Computed values

| formula | case | theory | remark | result |
|---|---|---|---|---|
| α-cristobalite SiO2 (101) with silanol number α_OH = 4.9 nm⁻² (single silanols) | C atom (in a molecule with no bond to the surface; bonded to 3 H and N; one of 2 alike) of intact adsorbed SiH3(NMe2), surface concentration Γ = 0.61 nm⁻² | HSE06 ΔSCF on r²SCAN+rVV10 geometries | not checked against measurements | core-level C 1s binding-energy shift (relative to C bonded to 3 H and N in gaseous SiH3(NMe2)) -0.05 eV |
| pristine β-Si3N4(0001) | C atom (bonded to 2 H and 2 C; C-C 1.50 to 1.52 Å) of intact adsorbed Ru(EtCp)2, surface concentration Γ = 0.67 nm⁻² | PBEsol ΔSCF on r²SCAN+rVV10 geometries | not checked against measurements; the surface is metastable, as it has a lower form; partly dissociated, with a bond stretched by over 18% | core-level C 1s binding-energy shift (relative to C bonded to 2 H and 2 C in gaseous Ru(EtCp)2) 1.06 eV |